InGaZnO4 in a low-density amorphous state at 4.75 g/cm³, Ga atom (bonded to 5 O; to 4 O without the defect; 2.10 Å from the defect) at an O vacancy (charge +2; the missing O was bonded to 1 In, 1 Ga and 1 Zn; nearest metals Ga at 2.1 Å, In at 2.5 Å, Zn at 2.5 Å, In at 3.3 Å and Ga at 3.4 Å) by LAK on r2SCAN geometries (remark: such values missed their lab check; a learned potential made the glass) => C_Q(⁷¹Ga) -19.1 MHz